Simulation summary

With RPBE//rev-vdW-DF2, we obtain for the reaction AlH3(N(CH3)3)* → AlH2(N(CH3)3)* + H* on Rh(111) precovered with 1.3 hfac per nm² (1.57 nm² cell, hfac: hexafluoroacetylacetonate) (remark: the clean surface's value is doubtful; the clean surface's cell may differ in width) an energy of the transition state less that on the clean surface, both relative to the gas of -0.42 eV. Calculations on one Kr atom in amorphous HfAl2O5 (at one cell's bottleneck, in a ring of 4 Al, 2 Hf and 6 O atoms, centred 1.54 Å from the nearest atom of the undisturbed glass, closest contact Kr to O 2.54 Å) with r2SCAN+rVV10 (remark: a learned potential made the glass; bonds of the glass change; a lower path may be missing) yield a length of the hop over the barrier of 3.5 Å, a largest net move of an atom of the glass in the hop over the barrier of 1.5 Å, a barrier of that single hop from its shallower side (at coarser settings) of 1.76 eV and a barrier of that single hop from its deeper side (at coarser settings) of 2.11 eV. With HSE, we obtain for Li on Al's site next to S on N's site in wurtzite AlN (P63mc) (charge 0, spin 1/2, about Cs symmetry, nucleus: N with 3 Al at 1.89 to 1.90 Å and 1 Li at 2.21 Å, with the most spin) a net p spin on the atom (in its PAW sphere) of 0.492 electrons. With r2SCAN on r2SCAN+rVV10 geometries, we obtain for a C atom (in C2H6Al; bonded to 3 H and Al; one of 2 alike) of the adsorbed product of the step AlMe3 → AlMe2* + Me* on bare Ag(111) (coverage 0.87 per nm²) (remark: the product may have lower forms) a Bader charge of C (ground state) of -0.73 e, a Bader charge of C (with the core hole, counting its charge) of -1.38 e and an adsorbate's gain of Bader electrons with the core hole (which overstates the charge transfer) of 0.58. With r2SCAN molecular dynamics, we obtain for one impact of a neutral 25 eV Ar atom on (001)-oriented hydroxylated monoclinic HfO2 with 7.6 bridging OH per nm² (incident along the normal, aimed at a point 0.1 Å from the highest Hf atom, on a line that passes 1.83 Å from O at the top and 1.78 Å from O 0.3 Å below the top, slab at 0 K, depths below the host's highest atom, negative above it) (remark: one trajectory, not a mean) a distance from the projectile to its nearest atom (at 38.9 fs) of 2.09 Å, a distance from the projectile to its nearest atom (at 47.9 fs) of 2.47 Å, a distance from the projectile to its nearest atom (at 56.9 fs) of 2.63 Å, a distance from the projectile to its nearest atom (at 65.9 fs) of 3.00 Å and a distance from the projectile to its nearest atom (at 74.9 fs) of 3.54 Å. Calculations on a Fe substitutional on Si in zinc-blende silicon carbide (3C polytype, charge -1, spin 5/2, about Td symmetry, nucleus: Fe with 4 C at 2.00 to 2.01 Å, part of the defect and with the most spin) with PBEsol on HSE06 geometries yield a net spin on the atom (in its Voronoi cell) of 3.403 electrons. With ωB97X-D3(BJ), we obtain for the transition state of the gas-phase oxidative addition Rh(EtCp) + H2O → RhH(EtCp)(OH) (triplet pathway) a magnitude of the imaginary frequency of 1093 cm-1, a total Hirshfeld charge on the first reactant's atoms of 0.15 e and a net spin population on the first reactant's atoms of 1.76. Calculations on an Au substitutional on Ge in cristobalite-like germanium diselenide (I-42d, #122) (Δμ_i = 0 for all elements, relative to the elemental phases) with HSE (remark: not checked against measurements) yield a formation energy with Fermi level in mid gap of 2.26 eV, a most stable charge with Fermi level in mid gap of -1 e, a formation energy with Fermi level at valence band top (charge +2) of 1.96 eV, a formation energy with Fermi level at valence band top (charge +1) of 2.29 eV, a formation energy with Fermi level at valence band top (charge -1) of 3.48 eV and a formation energy with Fermi level at valence band top (charge -2) of 5.22 eV.